Q: What does rev-vdW-DF2 give for Nb(CH3)3Cl2 on Si-terminated NbSi2(10-12)?
A: The minimum adsorbate–surface Nb–Si distance is 2.53 angstrom, the nearest-neighbour distance from adsorbate Nb to surface Nb is 3.23 angstrom, the minimum adsorbate–surface C–Si distance is 1.96 angstrom, the minimum adsorbate–surface C–Nb distance is 2.58 angstrom, the minimum adsorbate–surface H–Nb distance is 2.09 angstrom and the minimum adsorbate–surface Cl–Nb distance is 2.55 angstrom.